Computed values

1. Mo3CrC4 in Imm2: HLE17 computed band gap 0.0 eV
2. Au5Ag2 in C2/c, (110) surface, 9.3 Å film: r2SCAN computed band gap 0.0 eV
3. Hf4GeSi in P4/mcc, (101) face, 10.2 Å thick layer: r²SCAN+rVV10+SOC computed band gap 0.0 eV
4. Hf5Ru4Co in P4/mmm: HSE06 computed band gap 0.0 eV